Simulation summary

According to DFT (r2SCAN), HfSiC2 (R3m) (+1.2% biaxial strain in the (0001) plane) has a strain normal to the (0001) plane of -0.614 %.

According to DFT-PBEsol, 2H-SiC (-0.8% biaxial strain in the (0001) plane) has a strain normal to the (0001) plane of 0.168 %.

According to DFT-PBEsol, trigonal Pt2Al3 (P-3m1, trigonal) (-3% biaxial strain in the (0001) plane) has a strain normal to the (0001) plane of 2.552 %.

At the DFT-PBEsol level, 3R-AgInO2 (+1% biaxial strain in the (0001) plane) shows a strain normal to the (0001) plane of -0.566 %.

At the DFT-PBEsol level, hexagonal close-packed Zr (+1% biaxial strain in the (0001) plane) shows a strain normal to the (0001) plane of -0.865 %.

At the DFT-PBEsol level, MgZnO2 (R-3m) (+3% biaxial strain in the (0001) plane) shows a strain normal to the (0001) plane of -1.835 %.

At the PBE+D3(BJ) level, rhombohedral CdCl2 (R-3m, rhombohedral) (+2.4% biaxial strain in the (0001) plane) shows a strain normal to the (0001) plane of -2.415 %.

According to DFT (r2SCAN), rhombohedral GaBAs2 (R3m, rhombohedral) (+0.8% biaxial strain in the (0001) plane) has a strain normal to the (0001) plane of -0.261 %.

According to rev-vdW-DF2, 2H graphite (C) (+2.4% biaxial strain in the (0001) plane) has a strain normal to the (0001) plane of 0.410 %.

According to rev-vdW-DF2, 2H-MoSSe (+2% biaxial strain in the (0001) plane) has a strain normal to the (0001) plane of -0.864 %.

According to DFT-PBEsol, rhombohedral Ba2NH (R-3m, rhombohedral) (-1% biaxial strain in the (0001) plane) has a strain normal to the (0001) plane of 0.707 %.

At the DFT-PBEsol level, 4H-Ag (P63/mmc) (-3% biaxial strain in the (0001) plane) shows a strain normal to the (0001) plane of 2.288 %.

According to DFT-PBEsol, wurtzite ZnS (+0.75% biaxial strain in the (0001) plane) has a strain normal to the (0001) plane of -0.462 %.

At the DFT (r2SCAN) level, rhombohedral NaNCO (R3m, rhombohedral) (+0.5% biaxial strain in the (0001) plane) shows a strain normal to the (0001) plane of -0.234 %.

According to DFT-PBEsol, trigonal ordered ZnS0.5Se0.5 (P3m1, trigonal) (+1.6% biaxial strain in the (0001) plane) has a strain normal to the (0001) plane of -0.980 %.

According to DFT-PBEsol, delafossite CuGaO2 (-1% biaxial strain in the (0001) plane) has a strain normal to the (0001) plane of 0.431 %.